Task: estimate the ωB97M-V/C-PCM//B3LYP-D4 result for the aqueous cleavage of the Si-N bond of Si(NH2)2(OH)-NHSiH3 (a cluster model of silicon nitride) by water (1 further explicit water, in pure water, associative path) (remark: this method missed its lab check; in ωB97M-V/SMD it lies below a neighboring minimum, so is no barrier from that side).
Answer: ΔG(separated reactants → TS2) at 25 °C (H transfer) 52.9 kJ/mol and Gibbs energy ΔG of transition state 3 (hydrogen transfer step) with respect to infinitely separated reactants at 25 °C 54.7 kJ/mol

Task: estimate the r2SCAN+rVV10 result for a Si atom (in Cl2Si; bonded to 2 Cl, and to 2 Si of the surface) of the adsorbed product of the step SiCl3* → SiCl2* + Cl* (earlier: Si2Cl6 dissociates at its bond to SiCl3; SiCl3 = trichlorosilyl) on clean Si(100)-p(2×2) with buckled dimers (surface coverage 0.85 nm⁻²) (remark: the product may have lower forms).
Answer: length of the shortest silicon–chlorine bond 2.05 Å, largest bond length d(Si–Cl) 2.07 Å, shortest bond length Si-Si (to the surface) 2.40 Å, longest bond length Si-Si (to the surface) 2.44 Å and perpendicular height above the outermost heavy atom of the adsorbate-free substrate 1.3 Å

Q: What does RPBE on r2SCAN+rVV10 geometries give for a shorted capacitor of polar (Pca21) Hf0.5Zr0.5O2 (001) between Ti-ended TiN(111) electrodes (8 cation planes thick, ordered alloy, rock-salt TiN strained to fit the film, abrupt single-domain model, polarization counted from cubic fluorite, with Y in place of all the outermost cations and 1/2 O removed for each outermost cation at its top interface) (remark: not checked against measurements)?
A: The difference in electron barrier height averaged over both contacts (upward minus downward polarisation) is -0.40 eV and the energy of the up-polarized state relative to the down-polarized state is -0.53 J m-2.

Task: estimate the ωB97M-V/C-PCM//B3LYP-D4 result for H3PO4-mediated hydrolytic cleavage of the Si–Si bond of the silicon model cluster Si(SiH3)2F-SiH3 in water (associative pathway, 3 additional explicit waters, etchant concentration 1 mol/L) (remark: this method missed its lab check).
Answer: ΔG(separated reactants → product complex) at 25 °C -65.2 kJ/mol

Task: estimate the r2SCAN meta-GGA result for a Ga atom (bonded to 4 O; 3.50 Å from the defect) at an O vacancy (charge +2; the missing O was bonded to 1 Ga and 2 Zn; nearest metals Zn at 2.2 Å, Ga at 2.7 Å, Zn at 2.8 Å, Zn at 3.0 Å and Ga at 3.5 Å) in a-InGaZnO4 cooled at a rate of 3 × 10¹² K/s (remark: not checked against measurements; a learned potential made the glass; includes a lasting rearrangement of the glass; without the cell's charged background, about 0.2 eV higher per unit of positive charge; with the core hole its sign may differ).
Answer: ΔEB(Ga 1s, initial state) with respect to the pristine-film Ga average 0.09 eV and initial-state ΔBE(Ga 1s) vs. the same atom without the defect 0.12 eV

Q: What does r2SCAN+rVV10 give for (Nd, Al) co-substituted perovskite CaTiO3 (6 Nd on Ca sites and 6 Al on Ti sites per 8 formula units) (one SQS, cell shape and volume relaxed to zero stress, space group Pm) (remark: not checked against measurements; 4f levels left out)?
A: The calculated bandgap energy is 3.28 eV.

Task: estimate the HSE06-D3(BJ)//r2SCAN+rVV10 result for the reaction O-H* + Ge2H6 → O-GeH3* + GeH4 (first ligand exchange; GeH3 = germyl) on hydroxylated α-Al2O3 (0001) with a bridging OH density of 15.3 nm⁻² (cell area 1.37 nm²) (remark: r2SCAN+rVV10 missed its lab check on barriers).
Answer: activation energy Ea measured from the adsorbed state 1.88 eV, ETS relative to the separated reactants 1.36 eV, reverse barrier height measured from the adsorbed product state 1.60 eV and overall activation energy (maximum energy increase from any state to any later state, including desorption) 1.88 eV

Task: estimate the HSE06 hybrid DFT result for B on C's site next to Ge on Si's site in 4H-SiC (space group P63mc) (4H polytype, charge 0, spin 1/2, on the hexagonal site of Si and the quasi-cubic site of C, about C1 symmetry, nucleus: C with 4 Si at 1.89 to 1.90 Å, 3.04 Å from the atom with the most spin).
Answer: ¹³C hyperfine tensor eigenvalue with the smallest absolute value 6.76 MHz, intermediate-magnitude principal value of the ¹³C hyperfine tensor 6.93 MHz, largest-magnitude principal value of the ¹³C hyperfine tensor 42.0 MHz and core-polarization contribution to the ¹³C isotropic hyperfine coupling constant -13.2 MHz

Q: What does r2SCAN+rVV10//rev-vdW-DF2 give for the reaction Cu(P(CH3)3)(Cp)* → Cu(P(CH3)3)* + (Cp)* on Al/Cu-terminated θ-CuAl2(101) (remark: the same calculation in rev-vdW-DF2 missed its lab check; the saddle has no imaginary mode on a rigid slab)?
A: The apparent activation energy relative to the gas-phase reactant is -1.89 eV.

Q: What does PBEsol on HSE06 geometries give for the Mn–H complex (Mn(Ga)–H(i)) in gallium nitride (charge +1, spin 2, about Cs symmetry, nucleus: Mn with 4 N at 1.89 to 2.43 Å, 1 H at 1.94 Å and 2 Ga at 2.72 Å, part of the defect and with the most spin) (remark: not checked against measurements)?
A: The manganese-55 quadrupolar coupling constant is -77.6 MHz.

Q: What does LAK on r2SCAN geometries give for an O atom (bonded to 2 Ga and 1 Zn; 3.15 Å from the defect) at interstitial H (charge -1; as H on metal; nearest metals Ga at 1.6 Å, Zn at 1.8 Å, Zn at 3.0 Å, Ga at 3.4 Å and Ga at 3.4 Å) in gallium zinc oxide (amorphous, 2 Ga per 1 Zn) (remark: such values missed their lab check; a learned potential made the glass; usually not the lowest form at this charge)?
A: The ¹⁷O NMR quadrupolar coupling parameter C_Q is 3.65 MHz.

Q: What does r2SCAN+rVV10 give for the removal of one surface atom as Ge(g) on Ge(111) surface with each top-layer Ge bonded to one H, after 1.6 O/nm² are adsorbed (1.25 nm² supercell) (remark: not checked against measurements; an upper bound)?
A: The removal energy of the most easily removed site found, with surface species providing any ligands is 5.61 eV.

Q: What does r2SCAN+rVV10 give for (0001)-oriented wurtzite Al0.67Sc0.33N between short-circuited titanium-terminated TiN(111) electrodes (8 cation planes thick, ordered alloy with zigzag chains of the rarer cation, rock-salt TiN strained to fit the film, abrupt single-domain model, with Mo in place of the metal of the electrode's first plane at its top interface, polarized toward the top interface, planes counted from the interface that the polarization points away from) (remark: not checked against measurements; the electrode is strained by up to 5.6%)?
A: The out-of-plane polar cation–anion displacement in cation layer 7 is 0.54 Å and the out-of-plane polar cation–anion displacement in cation layer 8 is 0.58 Å.

Task: estimate the DFT (PBEsol) result for the band of the skeletal bend at Mo bonded to four N (mixed with the skeletal bend at N bonded to two C and Mo; 2 modes per cell) at the reacting site after the step N-H* + Mo(NtBu)2(NMe2)2 → N-Mo(NtBu)2(NMe2)* + HNMe2 on (0001)-oriented β-Si3N4 with 6.0 NH2 and 6.0 NH surface species per nm² (1.5 nm² surface cell) (remark: such values missed their lab check in r2SCAN+rVV10; the product may have lower forms; less sure, as it couples to atoms that were held).
Answer: intensity-weighted ⟨ν̃_harm⟩ 324 cm-1

Q: What does HSE06 hybrid DFT give for a Si dangling bond (backed by three N) with Sb in place of the Si near the interface of Si3N4 on the polar faces of GaN (5.1 Å into the amorphous Si3N4 from interface 2, the N face, (000-1), of GaN against Si3N4) (remark: one site in one model; a metastable level; involves a charge at which the stack's own anions bond to each other; the carrier is trapped on other atoms nearby; this method missed its lab check)?
A: The energy of the +2/+1 transition level relative to the valence-band edge of GaN is 1.18 eV and the energy of the +2/0 transition level relative to the valence-band edge of GaN is 1.05 eV.

Task: estimate the ωB97M-V/SMD//B3LYP-D4 with no outer waters result for aqueous-phase [Cr(NH2OH)2(H2O)4]3+ (octahedral, quartet, ligand bound by 2 O on N, protonated at amine N ×2; ligand, in any protonation state: hydroxylamine).
Answer: lowest Wiberg bond order from Cr to the ligand's O on N 0.51, highest Wiberg bond order from Cr to the ligand's O on N 0.55, smallest Cr–O(water) Wiberg bond index (WBI) 0.29 and highest Wiberg bond index (WBI) between Cr and a coordinated water molecule 0.33

Task: estimate the LDA on r2SCAN+rVV10 geometries result for FE Hf0.5Zr0.5O2(111) (Pca2_1) between (111)-oriented platinum plates with no voltage across them (6 cation planes thick, ordered alloy, fcc Pt strained to fit the film, abrupt single-domain model, polarization counted from cubic fluorite, with 1 O removed for each outermost cation at its top interface, polarized toward the top interface) (remark: the same calculation in HSE06 missed its lab check; an electrode reconstructed; the film became polar in the plane at an interface).
Answer: Φn (P pointing away from the interface) 1.85 eV, EC − EF at the interface that the polarisation points towards 0.98 eV, hole injection barrier at the electrode from which the polarization points away 2.08 eV and Φp (P pointing toward the interface) 2.95 eV

Q: What does rev-vdW-DF2 give for the reaction Ni(iPr-amd)2* + H* → Ni(iPr-amd)* + HiPr-amd* on Al-terminated NiAl(100) (HiPr-amd: N,N'-diisopropylacetamidine, iPr-amd: N,N'-diisopropylacetamidinate) (remark: this method missed its lab check; an adsorbed state has a lower form, perhaps behind a barrier; the path may rise further; a lower minimum lies just before the saddle; only an estimate, as no saddle converged; the top lies below the separated reactants or products)?
A: The barrier height from the separately adsorbed reactants is -0.33 eV.

Task: estimate the r2SCAN with HSE06 band edges result for interstitial Cu (Cu(i)) in luzonite-type Ga3AlAs4 (ordered alloy, under the most favorable growth conditions for the defect, Δμ_Cu = 0 eV relative to the elemental phase) (remark: a lower state may be missing; not checked against measurements).
Answer: E_form at the VBM (q = +1) 0.79 eV and defect formation energy with EF halfway between the VBM and CBM 1.62 eV

Task: estimate the r2SCAN-D4//ωB97X-D3(BJ) result for the product complex of the gas-phase silylation MoCp2Cl2 + SiH4 → Mo(SiH3)CpCl2 + CpH (singlet state) (remark: not checked against measurements).
Answer: relative enthalpy at 298 K (vs. separated reactants) 42.4 kJ/mol

Q: What does PBEsol (partly with r2SCAN force constants) + T-matrix and Boltzmann transport give for interstitial As (As(i)) in magnesium oxide (q = -1, defect density 1×10²⁰ cm⁻³, without phonon-carrier scattering) (remark: the same calculation in r2SCAN missed its lab check on dopants that give free carriers; the defect's scattering is probably a little low)?
A: The lattice thermal conductivity κL at 200 K is 36.2 W/m-K, the lattice thermal conductivity κL at 400 K is 23.5 W/m-K and the lattice thermal conductivity κL at 600 K is 16.9 W/m-K.

Task: estimate the PBEsol ΔSCF on HSE06 geometries result for an O atom (bonded to 3 Al at 1.84 to 1.86 Å; 2.7 Å from the defect's centre; 5.0 Å into the amorphous Al2O3 from the interface at the Ga face (0001) of Al0.25Ga0.75N) at an O vacancy (charge +2; 3.6 Å into the amorphous Al2O3 from the interface at the Ga face (0001) of Al0.25Ga0.75N) in a stack of Al2O3/Al0.25Ga0.75N(0001) (remark: atoms' shifts narrowly missed their lab check; one small model of the interface; the glass has partly ordered; includes a wider rearrangement of the stack).
Answer: defect-induced shift in the O 1s binding energy of the same atom 1.24 eV, O 1s core-level shift in the initial-state approximation, with respect to the same atom in the absence of the defect 1.28 eV and final-state (screening) contribution to the O 1s binding energy shift relative to the same atom in the defect-free structure -0.04 eV

Task: estimate the DFT (PBEsol) result for diffusion of B along the Rh(111)–TaN(0001) coincidence boundary, with N-terminated WC-type TaN (16:13 lattice match, 13.9° rotation, strains of 1.5% and 1.5% in TaN) (remark: the same calculation in r2SCAN missed its lab check; an idealized interface).
Answer: activation energy for diffusion along [-101] (including any defect formation energy) 1.75 eV, activation energy for diffusion along [1-21] (including any defect formation energy) 1.75 eV, change in diffusion activation energy from bulk to boundary (direction of lowest activation energy) -0.56 eV and Ea,gb(min) − Ea,bulk + ΔE_seg -0.84 eV

Q: What does DFT-LDA give for polar orthorhombic HfO2 (space group 29) with cation-site Lu at 6.25% and compensating O vacancies on 1.56% of the O sublattice (uniform cation-plane-crossing switching path through Pbcm (oxygen crosses), (111) film, ε_biax = +2%, one quasirandom Hf30Lu2O63 cell) (remark: not checked against measurements)?
A: The transition-state energy for polarization switching, relative to the initial polar state is 178.9 meV per formula unit, the E_reversed − E_initial (dopants fixed in place) is -3.9 meV per formula unit and the half of the polarisation reversal 2P_s along the c-axis is 69.4 μC/cm².